[rMS-RPBEl] rock-salt cadmium telluride (No. 225), uniaxially strained by -0.8% along [001]: DOS near E_F (about ±0.2 eV) = 0.459 states/eV per atom, mean Fermi velocity ⟨v_F⟩ = 5.558 10⁵ m/s, energy relative to the unstrained structure = 0.426 meV/atom, uniaxial stress (+ tensile, − compressive) = -0.541 GPa
[GGA-PBEsol] MnCu₄S₅ (No. 82), ε_biax = +1% in the (001) plane: DOS near E_F (about ±0.2 eV) = 0.441 states/eV per atom, DOS spin polarization near E_F = 40.95 %, largest single-site spin moment (m_max) = 1.591 μ_B, energy relative to the unstrained structure = 0.837 meV/atom, average in-plane stress (σ_xx + σ_yy)/2 (tensile > 0) = 0.806 GPa